Computed values

According to RS-DDH, a neutral missing In atom (v(In)) in monoclinic Li2In2STe3 (space group No. 5) (32-atom cell) has a computed maximum gap around the Fermi energy of 1.263 eV, a computed gap between the highest occupied and lowest unoccupied levels of 1.263 eV, a net μ_spin per cell of 1 μ_B and a largest single-site spin moment (m_max) of 0.288 μ_B.

According to r²SCAN, a neutral O interstitial (O(i)) in orthorhombic ordered Sc0.25Al0.75N (space group No. 38) (64-atom cell) has a computed maximum gap around the Fermi energy of 3.131 eV and a computed gap between the highest occupied and lowest unoccupied levels of 3.131 eV.

At the DD-r²SCANH level, TiO2-B shows a computed maximum gap around the Fermi energy of 4.880 eV and a computed gap between the highest occupied and lowest unoccupied levels of 4.880 eV. Experiment gives it a band gap of 3.0 eV (TiO2 (B), n-type).

According to HSE, Cd on the Al site (Cd(Al)) (site 2 of 3) in rhombohedral Al3B2P5 (space group No. 160) (1 in 9) has a computed maximum gap around the Fermi energy of 0.905 eV and a computed gap between the highest occupied and lowest unoccupied levels of 0.000 eV.

At the GGA-PBEsol level, a neutral missing P atom (v(P)) (next to 2 Al, 1 Ga and 1 In) in orthorhombic InGaAl2P4 (space group No. 17) (32-atom cell) shows a computed maximum gap around the Fermi energy of 0.626 eV and a computed gap between the highest occupied and lowest unoccupied levels of 0.000 eV.

At the r²SCAN level, Hf substituting for Y in YRhH6 (space group R-3m) (1 in 8) shows a computed maximum gap around the Fermi energy of 1.148 eV and a computed gap between the highest occupied and lowest unoccupied levels of 0.000 eV.

According to PBEsol+U, Sr on the Mg site (Sr(Mg)) in tetragonal MgVO2 (space group No. 141) (1 in 8) has a computed maximum gap around the Fermi energy of 1.065 eV and a computed gap between the highest occupied and lowest unoccupied levels of 1.065 eV.

At the r²SCAN+D3(BJ) level, a neutral N self-interstitial (N(i)) in monoclinic Ga6AlN7 (space group No. 8) (28-atom cell) shows a computed maximum gap around the Fermi energy of 1.077 eV and a computed gap between the highest occupied and lowest unoccupied levels of 1.077 eV.

At the r²SCAN+rVV10 level, a neutral missing In atom (v(In)) (site 2 of 3) in rhombohedral In3Ga5P6As2 (space group No. 160) (48-atom cell) shows a computed maximum gap around the Fermi energy of 0.372 eV and a computed gap between the highest occupied and lowest unoccupied levels of 0.000 eV.

At the HSE level, B on the Si site (B(Si)) (next to 1 Ge and 3 Si) in tetragonal ordered Ge0.4Si0.6 (space group No. 80) (1 in 24) shows a computed maximum gap around the Fermi energy of 0.959 eV and a computed gap between the highest occupied and lowest unoccupied levels of 0.000 eV.

At the DD-RSH-CAM level, Sb on the Ca site (Sb(Ca)) in cubic CaMnF6 (space group No. 225) (1 in 4) shows a computed maximum gap around the Fermi energy of 9.322 eV, a computed gap between the highest occupied and lowest unoccupied levels of 9.322 eV, a net μ_spin per cell of 15 μ_B and a largest single-site spin moment (m_max) of 3.874 μ_B.

At the DD-RSH-CAM level, Sb on the Al site (Sb(Al)) (site 2 of 2) in monoclinic SrAl4O7 (space group No. 15) (1 in 16) shows a computed maximum gap around the Fermi energy of 6.398 eV and a computed gap between the highest occupied and lowest unoccupied levels of 6.398 eV. In experiments on SrAl4O7 (C2/c), the optical gap is 5.11 eV (powder, doped with 15% Dy3+, combustion synthesis, UV absorption).

According to mBEEF, a neutral O self-interstitial (O(i)) in tetragonal HfV2WO10 (space group No. 75) (28-atom cell) has a computed maximum gap around the Fermi energy of 1.137 eV and a computed gap between the highest occupied and lowest unoccupied levels of 1.137 eV.

According to DD-r²SCANH, monoclinic Y2O3 (space group No. 12) has a computed maximum gap around the Fermi energy of 6.708 eV and a computed gap between the highest occupied and lowest unoccupied levels of 6.708 eV. Measurements on Y2O3 (Ia-3) find a band gap of 5.6 eV (approximate).

According to HSE, S on the O site (S(O)) in delafossite CuInO2 (space group No. 166) (12.5% S) has a computed maximum gap around the Fermi energy of 1.718 eV and a computed gap between the highest occupied and lowest unoccupied levels of 1.718 eV.

According to HSE06+D3(BJ), monoclinic In3Ga5Se6S2 (space group No. 6) has a computed maximum gap around the Fermi energy of 1.584 eV and a computed gap between the highest occupied and lowest unoccupied levels of 1.584 eV.

At the MS-B86bl level, a neutral O vacancy (site 5 of 6) in SrBiNO5 (space group P1) (32-atom cell) (remark: doubtful) shows a computed maximum gap around the Fermi energy of 1.266 eV.

At the DD-PBE0 level, S on the O site (S(O)) (1-fold site) in orthorhombic Bi2TiO5 (space group No. 36) (1 in 20) shows a computed maximum gap around the Fermi energy of 3.982 eV and a computed gap between the highest occupied and lowest unoccupied levels of 3.982 eV.

According to RS-DDH, Na on the Rb site (Na(Rb)) in monoclinic RbTlIn2Cl4 (space group No. 10) (1 in 4) has a computed maximum gap around the Fermi energy of 3.667 eV and a computed gap between the highest occupied and lowest unoccupied levels of 3.667 eV.

According to LDA, tetragonal BaTiO3 has a computed maximum gap around the Fermi energy of 1.745 eV and a computed gap between the highest occupied and lowest unoccupied levels of 1.745 eV. When it is measured, the band gap is 3.4 eV.

According to r²SCAN+D3(BJ), a neutral missing Sb atom (v(Sb)) (site 2 of 4) in trigonal Bi2Sb4Se3Te6 (space group No. 156) (45-atom cell) has a computed maximum gap around the Fermi energy of 0.575 eV and a computed gap between the highest occupied and lowest unoccupied levels of 0.000 eV.

At the HSE level, trigonal Pb2Bi2S3Po2 (space group No. 164) shows a computed maximum gap around the Fermi energy of 0.624 eV and a computed gap between the highest occupied and lowest unoccupied levels of 0.624 eV.

At the HISS level, N on the O site (N(O)) in tetragonal ReOCl4 (space group No. 79) (1 in 5) (remark: doubtful) shows a computed maximum gap around the Fermi energy of 1.661 eV.

According to HSE, a neutral missing Se atom (v(Se)) in orthorhombic Cd2Zn2S3Se (space group No. 38) (32-atom cell) has a computed maximum gap around the Fermi energy of 2.091 eV and a computed gap between the highest occupied and lowest unoccupied levels of 2.091 eV.